Simulation summary

1. Y2PtAg3 [Pmm2]: r2SCAN ρ × λ (worst axis) 20.5 ×10⁻¹⁶ Ω m²
2. La$_{2}$CuGa [P4/mmm, No. 123]: r2SCAN ρ × λ (worst axis) 18.7 ×10⁻¹⁶ Ω m², transport spin polarisation -8 %
3. La3MgIr [P-1]: r2SCAN ρ × λ (worst axis) 34.7 ×10⁻¹⁶ Ω m²
4. Sc$_{4}$InBiO [Cmcm, No. 63]: r2SCAN ρ × λ (worst axis) 38.7 ×10⁻¹⁶ Ω m², transport spin polarisation 28 %
5. YHf$_{2}$P$_{3}$ [P-3m1, No. 164]: r2SCAN ρ × λ (worst axis) 23.3 ×10⁻¹⁶ Ω m²
6. AuGa [I4/mcm, No. 140]: r2SCAN ρ × λ (worst axis) 43.0 ×10⁻¹⁶ Ω m²
7. Ba$_{2}$Mg$_{2}$Al$_{15}$ [R-3m, No. 166]: r2SCAN ρ × λ (worst axis) 17.5 ×10⁻¹⁶ Ω m²
8. CePdIn5 [P4/mmm]: r2SCAN ρ × λ (worst axis) 23.2 ×10⁻¹⁶ Ω m²
9. LaPtAl [P-62m, No. 189]: r2SCAN ρ × λ (worst axis) 26.8 ×10⁻¹⁶ Ω m²
10. Ni$_{3}$GeAs [Pmmn, No. 59]: r2SCAN ρ × λ (worst axis) 17.6 ×10⁻¹⁶ Ω m²
11. LaZn$_{2}$Ga$_{4}$ [Cmmm, No. 65]: r2SCAN ρ × λ (worst axis) 26.2 ×10⁻¹⁶ Ω m²
12. LiCeBi$_{2}$ [P4/nmm, No. 129]: r2SCAN+rVV10 ρ × λ (worst axis) 70.8 ×10⁻¹⁶ Ω m²
13. CaY2InO [P4/mmm]: r2SCAN ρ × λ (worst axis) 37.9 ×10⁻¹⁶ Ω m²
14. Ti$_{4}$Rh$_{5}$Zn [P4/mmm, No. 123]: r2SCAN ρ × λ (worst axis) 73.0 ×10⁻¹⁶ Ω m²
15. Sc5ZrN4 [C2/m]: r2SCAN ρ × λ (worst axis) 53.1 ×10⁻¹⁶ Ω m²
16. Y$_{4}$SnTeSe$_{2}$ [P2/m, No. 10]: r2SCAN+rVV10 ρ × λ (worst axis) 26.3 ×10⁻¹⁶ Ω m²